rock-salt ZrN (space group Fm-3m), Sc substituting for Zr, 1 in 16 / PET-MAD-S 1.6 (machine-learned potential) / substitution energy -0.82 eV
HgCd$_{2}$MgSe$_{4}$ (space group Pmm2, #25) / PBE / lattice constant a 4.370 Å / lattice constant b 8.704 Å / lattice constant c 6.159 Å / density 5.427 g/cm³ / mean distance to the nearest neighbour 2.645 Å / mean distance from Cd to its 4 nearest neighbours 2.684 Å
Sb4SSe3Te2 (space group Cm), sheet, 2 layers / rev-vdW-DF2 / theoretical band gap 0.30 eV
CdGeI$_{6}$ (space group P312, #149), nanosheet, 4-layer / r²SCAN+D3(BJ) / ionization potential 6.24 eV
Sn$_{2}$S$_{3}$Se (space group Cm, #8), nanosheet, 1 ML / HSE06 / theoretical band gap 1.82 eV
δ′-niobium mononitride(10-10) slab (space group P6$_{3}$/mmc, #194), film 12.8 angstroms in thickness / LDA / density of states within about 0.2 eV of the Fermi level 0.475 states/eV per atom
PbSn$_{2}$La (space group P4/mmm, #123) / PBE (remark: doubtful: the average over energy may be far from the value at the Fermi level itself, and can even change the other way) / density of states within about 0.4 eV of the Fermi level 0.604 states/eV per atom
Ga$_{2}$TeSe (space group P-6m2, #187), $\mathrm{As_{Se}}$, doped with 25% arsenic / SCAN / theoretical gap between filled and empty levels 0.000 eV
VTi$_{3}$Si$_{8}$ (space group C222, #21), $\mathrm{Hf_{Ti}}$ (site 2 of 2), 1 of 6 replaced / rev-vdW-DF2 (remark: doubtful: it includes the strain energy of another functional's geometry) / substitution energy 0.33 eV
MoW$_{3}$S$_{6}$Se$_{2}$ (space group Cm, #8), nanosheet, 1 ML / PBE+D3(BJ) / mean electron effective mass 0.49 electron masses
monoclinic yttrium niobate, neutral $\mathrm{V_{Y}}$, supercell size: 24 atoms, reference: pure elements / AM05 (remark: doubtful: it includes the strain energy of another functional's geometry) / formation energy 14.79 eV
CoNi3Si8 (space group Pm-3m), Ag substituting for Ni, 1 in 6 / PBEsol / substitution energy 3.55 eV
IrCo$_{3}$ (space group Pmm2, #25) / PET-OMat-S (machine-learned potential) / formation energy 0.01 eV per atom
SnSb$_{2}$Te$_{4}$, nanosheet / HSE06@PBE / theoretical widest gap near the Fermi level 0.875 eV / theoretical gap between filled and empty levels 0.875 eV
Zn$_{3}$Cd$_{2}$PbSe$_{6}$ (space group Cm, #8), neutral $\mathrm{V_{Cd}}$ (site 1 of 2), 36-site supercell / PBE / mean outward shift of the defect site's first shell of neighbours -0.224 Å / largest shift of a host atom 0.554 Å
ZrTiN2 (space group P-6m2), (11-20) surface, 9.2 Å film / PBE / work function 3.59 eV